{"formula": "tetragonal Ga3PdPt4Sr2", "sg": "P-4m2", "xc": "hybrid DFT (HSE06)", "electronic DOS in a window of about ±0.4 eV centered on the Fermi energy [states/eV per atom]": 0.357}
{"formula": "orthorhombic CaCu2Mg5", "sg": "Immm", "xc": "PET-OMat-S (machine-learned potential)", "formation energy per atom [eV/atom]": -0.07}
{"formula": "(010)-oriented monoclinic Ni3W4 surface", "sg": "Cm", "case": "4.0 Å slab", "xc": "r2SCAN+rVV10", "remark": "doubtful: it includes the strain energy of another functional's geometry", "surface energy [J/m²]": 3.09}
{"formula": "orthorhombic AsBi2K8Rb4Sb", "sg": "Imm2", "xc": "MACE-MPA-0+D3(BJ) (machine-learned potential)", "V/N [Å^3/atom]": 42.9}
{"formula": "cubic Ni6SnY12", "sg": "Im-3", "case": "neutral tin-on-nickel antisite defect, pure-element reservoirs, 38-atom supercell", "xc": "AM05", "remark": "doubtful: it includes the strain energy of another functional's geometry", "formation enthalpy [eV]": -0.22}
{"formula": "trigonal GeO16SiSn12", "sg": "P3m1", "case": "neutral lithium in an interstitial position, supercell of 30 atoms", "xc": "DFT (r2SCAN)", "largest displacement magnitude among host-lattice atoms [Å]": 0.231}
{"formula": "MgZnPbSnTe4", "sg": "P2/m", "xc": "DFT (PBEsol)", "V/N [Å^3/atom]": 28.1}
{"formula": "(010)-oriented monoclinic AlAsInP surface", "sg": "Cm", "case": "6.1 Å slab", "xc": "DFT (r2SCAN)", "CBM depth below vacuum [eV]": 4.71}
{"formula": "monoclinic AlIn2N7Sc4", "sg": "C2/m", "xc": "hybrid DFT (HSE06)", "computed maximum gap around the Fermi energy [eV]": 2.033, "computed energy of the lowest unoccupied state relative to the highest occupied state [eV]": 2.033}
{"formula": "cubic Br6CrCs2K", "sg": "Fm-3m", "case": "neutral cesium vacancy defect, supercell of 30 atoms", "xc": "DFT (PBEsol)", "average outward breathing displacement of the defect's nearest neighbours [Å]": 0.087, "largest displacement magnitude among host-lattice atoms [Å]": 0.922}
{"formula": "(100)-oriented tetragonal CoNi2Pd surface", "sg": "I-4m2", "case": "5.4 Å slab", "xc": "DFT (r2SCAN)", "remark": "doubtful", "electronic DOS in a window of about ±0.2 eV centered on the Fermi energy [states/eV per atom]": 1.032, "spin polarisation in the vicinity of the Fermi level [%]": -72.55}
{"formula": "trigonal Ba2Sr7", "sg": "P-31m", "case": "neutral barium-on-strontium antisite defect (next to 2 Ba and 10 Sr), 27-atom simulation cell, Sr-rich chemical potentials", "xc": "PET-OMat-S (machine-learned potential)", "formation enthalpy [eV]": -0.01}
{"formula": "TlCoBiCl6", "sg": "P312", "case": "(11-20) surface, 10.0 Å film", "xc": "r2SCAN+rVV10", "maximum local spin moment [μB]": 2.642}
{"formula": "orthorhombic Ge3MoSi3W2", "sg": "Fmm2", "case": "gallium-on-silicon substitution (next to 1 Ge, 4 Mo, 4 Si and 1 W), substitution level 1/12", "xc": "PET-MAD-S 1.6 (machine-learned potential)", "substitutional energy [eV]": 0.46}
{"formula": "(001)-oriented triclinic Ba2Se3 surface", "sg": "P-1", "case": "13.0 Å slab", "xc": "DFT-LDA", "computed band-gap energy [eV]": 1.61}
{"formula": "monoclinic La5P4Sb", "sg": "C2/m", "case": "neutral lanthanum vacancy defect (next to 5 P and 1 Sb), supercell of 30 atoms", "xc": "HSE12s", "electronic DOS in a window of about ±0.4 eV centered on the Fermi energy [states/eV per atom]": 0.386}